DFT results

crystal  symmetry  system  functional  density of states N(E) averaged over approximately E_F ± 0.4 eV [states/eV per atom]
Ti₂TaNbC₄  Pmmm  neutral Vac_Nb, 32-atom host supercell  mBEEF  0.258